First-principles data

PBEsol run on Na3POS3 (sodium trithiophosphate) (No. 36), neutral H interstitial defect, 32-atom supercell, referenced to the pure elements finished: formation energy = 1.6 eV
SevenNet-0 (machine-learned potential) run on palladium selenide (Pd3Se4) (No. 166), neutral missing Se atom (site 1 of 2), in the palladium-rich limit, using a cell of 28 atoms (remark: doubtful: it includes the strain energy of another functional's geometry) finished: formation energy = -0.4 eV
PBEsol run on indium telluride (In5Te6) (No. 12), neutral missing Te atom (site 2 of 2), in the indium-rich limit, using a cell of 33 atoms finished: formation energy = 1.0 eV
N12 run on ordered Cs0.5K0.5InI2 (No. 10), neutral missing In atom (site 2 of 2), 32-atom supercell, referenced to the pure elements (remark: doubtful: it includes the strain energy of another functional's geometry) finished: formation energy = 1.0 eV
HSE06 run on SrPtGa6 intermetallic (No. 123), neutral Ga antisite on the Pt site, 32-atom supercell, referenced to the pure elements (remark: doubtful: it includes the strain energy of another functional's geometry) finished: formation energy = 2.3 eV
r²SCAN+rVV10 run on Hf3Ta2S2Se8 (Cm), neutral Hf vacancy (site 3 of 3), 30-atom cell, from the pure elements (remark: doubtful: it includes the strain energy of another functional's geometry) finished: formation energy = 5.6 eV
r²SCAN+D3(BJ)-ATM run on hafnium oxide (Hf4O) (No. 148), neutral missing Hf atom (13-fold site), in the oxygen-rich limit, using a cell of 30 atoms (remark: doubtful) finished: formation energy = 1.7 eV
MACE-MPA-0 (machine-learned potential) run on TaRuCo intermetallic (No. 194), neutral missing Co atom, 36-atom supercell, referenced to the pure elements finished: formation energy = 1.1 eV